Simulation summary

Formula & Space group & System & Theory & Result \\
\hline
Mg$_{2}$S$_{4}$Sn & I$\bar{4}$2m & - & hybrid DFT (HSE06) & average volume per atom 25.5 Å3/atom \\
IrPdSr & Imma & with the lattice vectors of SrIrNi & SevenNet-0 (machine-learned potential) & G$_{VRH}$ 49.09 GPa; Hill Young's modulus E$_{H}$ 134.9 GPa; Poisson's ratio (Voigt–Reuss–Hill average) 0.374; longitudinal sound velocity v$_{l}$ (polycrystalline) 4.568 km/s; shear sound speed (polycrystalline) 2.050 km/s; elastic Debye temperature θ$_{D}$ 261.2 K \\
carbon dioxide & P4$_{2}$/mnm & pressurized to 1 GPa & rVV10 & calculated E$_{g}$^dir 6.837 eV \\
CoIr$_{2}$Pt & P4mm & moments alternating up-down-up-down & DFT (r2SCAN) & magnetization M 0.00 μB/atom \\